DFT results

| Crystal | System | Theory | Remark | Result |
|---|---|---|---|---|
| rhombohedral Bi₂Te₃ | silver interstitial | HSE06 | - | nearest-neighbour distance d_NN of Ag (neighbour: Te), charge +1 2.95 Å |
| ZnTe | silver interstitial | HSE06 | the guest may have taken a host atom's site | nearest-neighbour distance d_NN of Ag (neighbour: Te), charge -1 2.65 Å |
| rhombohedral Sb₂Te₃ | antimony-site silver | r²SCAN+rVV10 | - | nearest-neighbour distance d_NN of Ag (neighbour: Te), charge -2 2.83 Å; Ag off-site displacement, q = -2 0.31 Å |